Calculated properties

Within r2SCAN on r2SCAN+rVV10 geometries, an F atom (in FN; bonded to N) of reacted NF3 (split into FN (on O) and 2 × F (on Hf)) on hydroxylated (-111) surface of monoclinic HfO₂ with 2.3 terminal and 2.3 bridging OH groups per nm² (adsorbed at an areal density of 0.76/nm²) (remark: other products may be lower) is found to have a ground-state QTAIM charge of F of -0.34 e.

Within r2SCAN on r2SCAN+rVV10 geometries, an F atom (bonded to Si of the surface; F-surface Si 1.64 Å) of reacted F2 (split into 2 × F (on Si)) on Si(100)-(2×1) with two Cl atoms per dimer, one at each end (adsorbed at an areal density of 0.85/nm²) (remark: other products may be lower) is found to have a ground-state QTAIM charge of F of -0.91 e, a Bader charge on core-ionised F, counting the hole's positive charge of -0.13 e and an adsorbate's uptake of Bader electrons in response to core ionisation (overstates the charge transfer) of 0.21.

An F atom (in C2F3O2; bonded to C; one of 3 alike) of the adsorbed product of the step OH* + CF3COOH → O2CCF3* + H2O on hydroxyl-covered wurtzite-type ZnO(0001) bearing 5.6 bridge-bonded OH groups per square nanometer (adsorbed at an areal density of 0.92/nm²) was studied in r2SCAN on r2SCAN+rVV10 geometries (remark: the slab has an unscreened polarization field; the product may have lower forms), where its ground-state QTAIM charge of F equals -0.67 e, its Bader charge on core-ionised F, counting the hole's positive charge equals 0.07 e, its adsorbate's uptake of Bader electrons in response to core ionisation (overstates the charge transfer) equals 0.12 and its max–min spread in initial-state F 1s chemical shifts among like atoms equals 0.09 eV.

An F atom (in F4H2NW; bonded to W) of the adsorbed product of the step N-WF5* + NH3 → N-WF4(NH2)* + HF (earlier: WF6 binds at N-H and loses F as HF) on NH₂/NH-terminated β-Si₃N₄(0001) with 6.0 NH₂ nm⁻² and 6.0 NH nm⁻² (adsorbed at an areal density of 0.67/nm²) was studied in r2SCAN on r2SCAN+rVV10 geometries (remark: the product may have lower forms), where its ground-state QTAIM charge of F equals -0.69 e, its Bader charge on core-ionised F, counting the hole's positive charge equals 0.03 e and its adsorbate's uptake of Bader electrons in response to core ionisation (overstates the charge transfer) equals 0.34.

Within r2SCAN on r2SCAN+rVV10 geometries, a surface F atom (bonded to Al, and to Al of the adsorbate; 0.4 Å above the adsorbate-free surface's top heavy atom) beside intact adsorbed AlCl3 on F-terminated amorphous Al₂O₃ (7.2 F nm⁻²) (adsorbed at an areal density of 0.90/nm²) (remark: one small patch, and a learned potential made the glass; the surface is metastable, as it has a lower form; a bond of the surface opens) is found to have a ground-state QTAIM charge of F of -0.89 e and a Bader charge on core-ionised F, counting the hole's positive charge of -0.06 e.

An F atom (in CF2O; bonded to C; one of 2 alike) of reacted COF2 (turned into CHF2O2 (with OH from the slab, on Si)) on α-cristobalite SiO2(101) with 4.9 single silanols per nm² (coverage 0.61 per nm²) was studied in r2SCAN on r2SCAN+rVV10 geometries (remark: other products may be lower), where its ground-state QTAIM charge of F equals -0.67 e, its Bader charge on core-ionised F, counting the hole's positive charge equals 0.07 e and its adsorbate's uptake of Bader electrons in response to core ionisation (overstates the charge transfer) equals 0.21.

An F atom (bonded to Si of the surface) of reacted SiF4 (split into F3Si (on Si) and F (on Si)) on clean NiSi(010) (Pnma setting, b the shortest axis) (adsorbed at an areal density of 0.89/nm²) was studied in r2SCAN on r2SCAN+rVV10 geometries (remark: the thin slab distorts; the surface is metastable, as it has a lower form; other products may be lower), where its ground-state QTAIM charge of F equals -0.87 e, its Bader charge on core-ionised F, counting the hole's positive charge equals -0.09 e and its adsorbate's uptake of Bader electrons in response to core ionisation (overstates the charge transfer) equals 0.35.

An F atom (bonded to Si) of intact adsorbed SiF4 on bare amorphous InGaZnO4 (coverage 0.86 per nm²) was studied in r2SCAN on r2SCAN+rVV10 geometries (remark: one small patch, and a learned potential made the glass), where its ground-state QTAIM charge of F equals -0.83 e, its Bader charge on core-ionised F, counting the hole's positive charge equals 0.01 e and its adsorbate's uptake of Bader electrons in response to core ionisation (overstates the charge transfer) equals 0.17.

Within r2SCAN on r2SCAN+rVV10 geometries, an F atom (bonded to B, and to Mo of the surface) of intact adsorbed BF3 on Mo(110)-(2×1) with 0.5 ML of O in threefold hollow sites (adsorbed at an areal density of 0.89/nm²) is found to have a ground-state QTAIM charge of F of -0.81 e, a Bader charge on core-ionised F, counting the hole's positive charge of -0.06 e and an adsorbate's uptake of Bader electrons in response to core ionisation (overstates the charge transfer) of 0.24.

An F atom (bonded to 3 Ru of the surface; one of 2 alike) of reacted F2 (split into 2 × F (on Ru)) on Ru(0001) (clean surface) (adsorbed at an areal density of 0.99/nm²) was studied in r2SCAN on r2SCAN+rVV10 geometries (remark: other products may be lower), where its ground-state QTAIM charge of F equals -0.66 e, its Bader charge on core-ionised F, counting the hole's positive charge equals -0.05 e and its adsorbate's uptake of Bader electrons in response to core ionisation (overstates the charge transfer) equals 0.40.

F migration by the interstitial mechanism in TiSi2 [Fddd] (with a the shortest axis and c the longest, at the highest saddle for diffusion within the (010) plane, F next to 2 Ti and 2 Si, host Si displaced off the lattice sites) was studied in r2SCAN, where its net Bader charge of fluorine equals -0.91 e and its V_Bader(F) equals 8.8 Å3.